Simulation summary

Q: What does PBEsol give for Pb5Se3Te2(100) surface (C2/m) (film thickness 19.1 Å)?
A: The ionization potential is 4.72 eV.

Q: What does WC give for a two-dimensional (2D) nanosheet of gallium monoselenide?
A: The ionization potential is 5.76 eV.